{"compound": "Ba4Te3", "space_group": "R-3m", "method": "rev-vdW-DF2", "net spin moment [μB/atom]": 0.00}
{"compound": "Zr2PdPt6Au", "space_group": "C2/m, No. 12", "method": "DFT-PBEsol", "net spin moment [μB/atom]": 0.00}
{"compound": "LiYH4", "space_group": "P-42c, No. 112", "method": "DFT-r2SCAN", "net spin moment [μB/atom]": 0.00}
{"compound": "BaCd4Al12S21", "space_group": "Fmm2, No. 42", "method": "r²SCAN+rVV10", "net spin moment [μB/atom]": 0.00}
{"compound": "LuZr2TaPbC3", "space_group": "P-6m2, No. 187", "method": "DFT-r2SCAN", "net spin moment [μB/atom]": 0.00}
{"compound": "Zn2Ti3O8", "space_group": "P4332, No. 212", "method": "r²SCAN+U", "net spin moment [μB/atom]": 0.00}
{"compound": "LaO(O3)", "space_group": "Pcca, No. 54", "method": "DFT-r2SCAN", "remark": "the magnetic order is undecided", "net spin moment [μB/atom]": 0.20}
{"compound": "InGaZrSn4O13", "space_group": "C2/m, No. 12", "method": "DFT-HSE06", "net spin moment [μB/atom]": 0.00}
{"compound": "NaLi4H5", "space_group": "R-3m, No. 166", "method": "DFT-r2SCAN", "net spin moment [μB/atom]": 0.00}
{"compound": "ErGa6", "space_group": "P4/nbm, No. 125", "method": "DFT-r2SCAN", "remark": "4f moments left out", "net spin moment [μB/atom]": 0.00}
{"compound": "Bi2NiMn2O8", "space_group": "C2/m", "method": "r²SCAN+U+rVV10", "remark": "the magnetic order is undecided", "net spin moment [μB/atom]": 0.00}
{"compound": "TiTa4Mo3Te", "space_group": "P4/nmm, No. 129", "method": "rev-vdW-DF2", "net spin moment [μB/atom]": 0.00}
{"compound": "NiRh3", "space_group": "Pmmn", "method": "DFT-r2SCAN", "net spin moment [μB/atom]": 0.77}
{"compound": "zinc aluminate spinel", "method": "DFT-r2SCAN", "net spin moment [μB/atom]": 0.00}
{"compound": "barium ozonide (BaO6)", "space_group": "P41212, No. 92", "method": "DFT-r2SCAN", "net spin moment [μB/atom]": 0.00}
{"compound": "YPd4AuHg", "space_group": "Cmmm, No. 65", "method": "DFT-r2SCAN", "net spin moment [μB/atom]": 0.00}
{"compound": "CsIr2As2", "space_group": "I4/mmm, No. 139", "method": "DFT-r2SCAN", "net spin moment [μB/atom]": 0.00}
{"compound": "NdGaN2", "space_group": "I-42d, No. 122", "method": "DFT-r2SCAN", "remark": "4f moments left out", "net spin moment [μB/atom]": 0.00}
{"compound": "Na8Th3ZrTe12", "space_group": "C2, No. 5", "method": "DFT-r2SCAN", "net spin moment [μB/atom]": 0.00}
{"compound": "Ta2RuOs", "space_group": "Fm-3m, No. 225", "method": "r²SCAN+rVV10", "remark": "the magnetic order is undecided", "net spin moment [μB/atom]": 0.24}
{"compound": "CoMn3MoN5", "space_group": "P63mc", "method": "DFT-r2SCAN", "net spin moment [μB/atom]": 0.00}
{"compound": "Ra2PO2N2H", "space_group": "Pnma, No. 62", "method": "r²SCAN+D4", "net spin moment [μB/atom]": 0.00}
{"compound": "NaCuIn2S4", "space_group": "I-42m, No. 121", "method": "DFT-PBEsol", "net spin moment [μB/atom]": 0.00}
{"compound": "LiMnPtSn", "space_group": "F-43m, No. 216", "method": "DFT-r2SCAN", "net spin moment [μB/atom]": 1.03}
{"compound": "KSr3N8", "space_group": "P4/mmm, No. 123", "method": "r²SCAN+rVV10", "net spin moment [μB/atom]": 0.06}
{"compound": "Zr8W16O63Te", "space_group": "R3", "method": "DFT-r2SCAN", "net spin moment [μB/atom]": 0.00}
{"compound": "Zn19SnTe20", "space_group": "I-4, No. 82", "method": "r²SCAN+rVV10", "net spin moment [μB/atom]": 0.00}
{"compound": "Ba5Ta8Te9", "space_group": "Cmmm, No. 65", "method": "DFT-r2SCAN", "remark": "the magnetic order is undecided", "net spin moment [μB/atom]": 0.00}
{"compound": "Tl2Ba3O4", "space_group": "R-3m, No. 166", "method": "DFT-r2SCAN", "net spin moment [μB/atom]": 0.00}
{"compound": "Ba2Be2ZrO6", "space_group": "C2/m, No. 12", "method": "DFT-r2SCAN", "net spin moment [μB/atom]": 0.00}
{"compound": "Pt8Zr33N30", "space_group": "P-1, No. 2", "method": "DFT-r2SCAN", "net spin moment [μB/atom]": 0.00}
{"compound": "LiIn2GaSb2Te2", "space_group": "P-4m2, No. 115", "method": "r²SCAN+rVV10", "net spin moment [μB/atom]": 0.00}